DFT results

ordered Si₂.₅Ge₀.₅N₄ (space group I4̄, No. 82) | r2SCAN+rVV10 (remark: doubtful: it includes the strain energy of another functional's geometry) | formation energy referenced to the I4̄3d phases of Ge₃N₄ and Si₃N₄ 5.318 meV atom⁻¹